Formula & Symmetry & Theory & Remark & Bulk elastic modulus [GPa] \\
\hline
CoAu2CuSn2 & Immm & DFT-PBEsol & not the ground state & 119 \\
In4AuSb2As3 & Imm2, no. 44 & MACE-MPA-0 (machine-learned potential) & - & 48 \\